γ-ZrNiH₃ was studied in r²SCAN, where its mean atomic volume equals 7.9 A^3/atom.